crystal	system	method	remark	result
H2S adsorbed on Cl-terminated Ge(100)-(2×1) with one Cl per dimer atom	0.78 intact molecules per nm²	r2SCAN+rVV10	-	deformation energy of the surface 0.00 eV; adsorbate distortion energy 0.00 eV; interaction term of the adsorption energy, with adsorbate and surface in their deformed geometries -0.18 eV; nonlocal correlation contribution to the adsorption energy (dispersion) -0.09 eV; ΔZPE of adsorption 0.03 eV; ω_max of the adsorbate (harmonic) 2712 cm^-1
Mo(NMe2)4 adsorbed on amorphous Al2O3 with 7.2 OH per nm²	0.90 intact molecules per nm²	r2SCAN+rVV10	one small patch, and a learned potential made the glass; the surface is metastable, as it has a lower form; at best metastable, as a reacted form is lower in r2SCAN+rVV10	deformation energy of the surface 0.99 eV; adsorbate distortion energy 1.30 eV; interaction term of the adsorption energy, with adsorbate and surface in their deformed geometries -3.73 eV; nonlocal correlation contribution to the adsorption energy (dispersion) -0.86 eV
H2O2 on the wurtzite ZnO(10-10) facet, hydroxylated with 3.0 terminal and 3.0 bridging OH per nm² and carrying 3.0 H2O per nm²	0.75 intact molecules per nm²	r2SCAN+rVV10	-	deformation energy of the surface 0.64 eV; adsorbate distortion energy 0.13 eV; interaction term of the adsorption energy, with adsorbate and surface in their deformed geometries -1.68 eV; nonlocal correlation contribution to the adsorption energy (dispersion) -0.16 eV; ΔZPE of adsorption 0.07 eV; ω_max of the adsorbate (harmonic) 2924 cm^-1
ClF3 on the (0001) face of low-quartz SiO2 bearing 9.7 geminal silanol groups per nm²	0.70 intact molecules per nm²	r2SCAN+rVV10	-	deformation energy of the surface 0.26 eV; adsorbate distortion energy 0.09 eV; interaction term of the adsorption energy, with adsorbate and surface in their deformed geometries -0.85 eV; nonlocal correlation contribution to the adsorption energy (dispersion) -0.15 eV; ΔZPE of adsorption 0.02 eV; ω_max of the adsorbate (harmonic) 704 cm^-1
H2Se adsorbed on H-terminated Si(100)-(2×1) with one H per dimer atom	0.85 intact molecules per nm²	r2SCAN+rVV10	-	deformation energy of the surface 0.00 eV; adsorbate distortion energy 0.00 eV; interaction term of the adsorption energy, with adsorbate and surface in their deformed geometries -0.17 eV; nonlocal correlation contribution to the adsorption energy (dispersion) -0.13 eV; ΔZPE of adsorption 0.02 eV; ω_max of the adsorbate (harmonic) 2421 cm^-1
SiH(NMe2)3 adsorbed on hydroxylated monoclinic HfO2(-111), with 2.3 terminal OH and 2.3 bridging OH per nm²	0.76 intact molecules per nm²	r2SCAN+rVV10	-	deformation energy of the surface 0.36 eV; adsorbate distortion energy 0.78 eV; interaction term of the adsorption energy, with adsorbate and surface in their deformed geometries -2.50 eV; nonlocal correlation contribution to the adsorption energy (dispersion) -0.80 eV
BuSH adsorbed on hydroxylated monoclinic ZrO2(-111), with 4.5 bridging OH per nm²	0.75 intact molecules per nm²	r2SCAN+rVV10	at best metastable, as a reacted form is lower in r2SCAN+rVV10; a bond of the surface opens	deformation energy of the surface 0.41 eV; adsorbate distortion energy 0.12 eV; interaction term of the adsorption energy, with adsorbate and surface in their deformed geometries -1.64 eV; nonlocal correlation contribution to the adsorption energy (dispersion) -0.43 eV
phenol adsorbed on TiN(111), with a full layer of NH in the places of the next N	coverage 1.08 per nm², intact	r2SCAN+rVV10	an idealized termination	deformation energy of the surface 0.11 eV; adsorbate distortion energy 0.15 eV; interaction term of the adsorption energy, with adsorbate and surface in their deformed geometries -0.85 eV; nonlocal correlation contribution to the adsorption energy (dispersion) -0.40 eV